Calculated properties

Ta5B6 on InP(110) by DFT (r2SCAN) -> interfacial energy γ 1.77 J/m²
NbRuSb(100)/GdInO3(10-10) interface by r2SCAN+rVV10 -> W_sep 2.07 J/m², shortest interatomic distance across the interface 1.85 Å, dipole potential step across the interface 0.71 eV
Ti5Si3 on diamond(110) by r2SCAN with HSE06 band edges (remark: this method failed its lab check) -> n-type barrier height 4.49 eV, p-type barrier height 0.81 eV
PbSn0.25Ti0.75O3/Ba0.5Pb0.5TiO3 heterostructure, strained to SrTiO3 (001) by a dielectric-dependent hybrid with spin–orbit coupling -> valence-band offset (PbSn0.25Ti0.75O3 minus Ba0.5Pb0.5TiO3) -0.003 eV, calculated energy gap of PbSn0.25Ti0.75O3 2.545 eV, calculated energy gap of Ba0.5Pb0.5TiO3 2.465 eV
Mo5Si3(101)/tetragonal MoO2(100) interface by r2SCAN+rVV10 -> W_sep 2.79 J/m², shortest interatomic distance across the interface 1.86 Å, V_CPD -1.97 eV
2L-La2PI2 by r2SCAN+rVV10 -> work of separation W_sep 0.214 J/m², interfacial shear stiffness 8.0 GPa/nm, vdW gap between facing atomic planes 3.433 Å
a-SiO2/largely crystalline HfO2 with a layer of (Mg,Zr)Ox, Mg:Zr = 50:50 by DFT (r2SCAN) (remark: a learned potential made the glass) -> Vt shift -0.186 V, increase in total thickness (Δd) 2.040 Å, energy difference ΔE per cation relative to the parent oxide crystal 0.220 eV
P-3c1 Mg4Ta2O9(0001) on P63/mmc Al5C3N(0001) by r2SCAN+rVV10 -> W_sep 0.92 J/m², shortest interatomic distance across the interface 2.06 Å, dipole potential step across the interface -1.20 eV
Si(110)/Ge(110) junction, fit 3 by r2SCAN+rVV10 (remark: this method missed its lab check) -> conduction-band offset (Si minus Ge) -0.48 eV; vs lab value: the interface of Ge with Si: conduction band offset = 0.16 eV (in size, average, amorphous or crystalline overlayers on (111), photoemission)
amorphous In0.8Hf0.2O1.6 on 4H-SiC by r2SCAN with hybrid band edges (remark: a learned potential made the glass; this method failed a lab check: barrier for electrons) -> conduction-band offset ΔEc (barrier for electrons) -2.116 eV
K2PdCl4(100)/BaCu2S2(101) interface by r2SCAN+rVV10 -> W_sep 0.49 J/m², shortest interatomic distance across the interface 2.79 Å, dipole potential step across the interface -1.27 eV
1L MoS2–amorphous Y0.9La0.1O0.91N0.39 interface by dielectric-dependent PBE0 (remark: a learned potential made the glass; this method failed its lab check) -> calculated Eg of the dielectric 3.522 eV
R-3m PtTe(0001) on Fd-3m MgCu2(110) by r2SCAN+rVV10 -> W_sep 1.69 J/m², shortest interatomic distance across the interface 2.52 Å, V_CPD 0.63 eV
Tl(0001)/β-gallia-structured Ga2O3(100) interface by r2SCAN+rVV10 with HSE06 band edges -> n-type barrier height 0.24 eV
VB(010)/RuAl(100) interface by r2SCAN+rVV10 -> W_sep 8.95 J/m², shortest interatomic distance across the interface 2.27 Å, V_CPD -0.25 eV
Bi2Te2S(0001)/tetragonal HfO2(101) interface by r2SCAN+rVV10 -> W_sep 0.32 J/m², shortest interatomic distance across the interface 3.23 Å, dipole potential step across the interface -0.21 eV
NiSi2(111)/Si(111) interface (type B) with Co substituted for Ni, 1.95×10¹⁴ per cm² by DFT (r2SCAN) (remark: an idealized interface; this method failed its lab check) -> interfacial segregation energy relative to bulk NiSi2 0.77 eV
ScGe2(010)/La2Zr2O7(110) interface by r2SCAN+rVV10 (remark: this method failed a lab check: work of separation) -> W_sep 1.58 J/m²
P-4m2 AlInP2(100) [zincblende (110)] on Cm AlGa3N4(010) [wurtzite (11-20)] by r2SCAN+rVV10 -> W_sep 1.58 J/m², shortest interatomic distance across the interface 1.80 Å, dipole potential step across the interface 0.62 eV
P21/c Ca3WO6(001) on F-43m AlP(110) by r2SCAN+rVV10 with HSE06 band edges -> valence-band offset (Ca3WO6 minus AlP) -2.16 eV, conduction-band offset (Ca3WO6 minus AlP) 0.20 eV
crystalline Ta3WN4 on amorphous HfO2 with 4.5 O/nm² between them by r2SCAN with HSE06 band edges (remark: a learned potential made the glass; doubtful) -> p-type barrier height 2.77 eV
MnNb deposited on amorphous Al2O3 by DFT (r2SCAN) (remark: a learned potential made the glass) -> Φm,vac (separated metal slab) 3.735 eV, work of separation W_sep without relaxation 2.459 J/m²
AlGaSb (Al content 37.5%)/AlAsSb (Sb content 93.75%) heterostructure, strained to GaSb (001) by HSE06 with spin–orbit coupling -> conduction-band offset (AlAs0.0625Sb0.9375 minus Al0.375Ga0.625Sb) 0.117 eV, valence-band offset (Al0.375Ga0.625Sb minus AlAs0.0625Sb0.9375) 0.327 eV, calculated energy gap of Al0.375Ga0.625Sb 1.058 eV, calculated energy gap of AlAs0.0625Sb0.9375 1.502 eV
Mo(110)/Yb3Si5(10-10) interface by r2SCAN+rVV10 -> W_sep 3.83 J/m², shortest interatomic distance across the interface 2.45 Å